First-principles data

| compound | symmetry | case | theory | remark | result |
|---|---|---|---|---|---|
| Cs2BaCd2Se4 | C2/m, #12 | - | SevenNet-0+D3(BJ) (machine-learned potential) | - | compression modulus 22 GPa |
| Ta6W5Ru(001) surface | Immm, #71 | slab thickness = 13.6 Å | r2SCAN | - | work function φ 4.79 eV |
| H4MnO2Br2 | C2/m, #12 | neutral point defect V_{H}, supercell size: 36 atoms, reference: pure elements | r2SCAN | not the ground state; doubtful: it includes the strain energy of another functional's geometry | ΔE_f 1.60 eV |
| YAgSnTe3(100) surface | P2_1/m, #11 | slab thickness = 8.5 Å | LDA | - | electron affinity (EA) 3.98 eV |
| La4In2O(100) surface | I4/mmm, #139 | slab thickness = 4.9 Å | PBEsol | - | surface energy per unit area 0.85 J m-2 |
| Mg2Pb3Se3TeS | Imm2, #44 | - | LDA | doubtful: it includes the strain energy of another functional's geometry | alloy formation enthalpy from the Imm2 parent compounds Mg2Pb3Se3Te2 and Mg2Pb3Se3S2 9.713 meV/atom |
| BaSn2Ge2 | I4/mmm, #139 | - | PET-OMat-S (machine-learned potential) | - | minimum optical phonon frequency ω_min at the Γ point (imaginary modes negative) 57.27 cm⁻¹ |
| Au2Ga5(001) surface | C2/c, #15 | slab thickness = 12.3 Å | HSE06 | doubtful: it includes the strain energy of another functional's geometry | surface energy per unit area 0.55 J m-2 |
| Sc8BiSb5 | I-4 | Sn substituting for Sb (site 1 of 2), 1 in 10 | PET-OMat-S (machine-learned potential) | - | ΔE_sub 0.57 eV |
| AsS | P2_12_12_1, #19 | point defect Cl_{S} (site 1 of 2), 1 of 16 replaced | PET-OMat-S+D3(BJ) (machine-learned potential) | - | ΔE_sub -0.73 eV |
| C3N2H4I | C2/m | sheet, 1 layer | MS1 | - | theoretical band gap 2.91 eV |
| AlB6N7 | C2, #5 | neutral point defect V_{N} (site 3 of 4), 56 atoms per supercell | mBEEF | - | cell spin magnetic moment 0.999 μB; max. atomic spin moment m_s 0.138 μB |